Calculated properties

Formula	Case	Method	Remark	all-site mean magnitude of C_Q (e²qQ/h) for ¹¹⁵In [MHz]	Site-averaged magnitude of the ¹¹⁵In NMR quadrupolar coupling C_Q (11 sites with 5 O in the first coordination shell) [MHz]	Site-averaged magnitude of the ¹¹⁵In NMR quadrupolar coupling C_Q (12 sites with 6 O in the first coordination shell) [MHz]
a-InGaZnO4 (cooling rate 3 K/ps)	24 In atoms, defect-free, quenched sample 1	LAK on r²SCAN geometries	such values missed their lab check, which had only other elements; a learned potential made the glass	204	232	179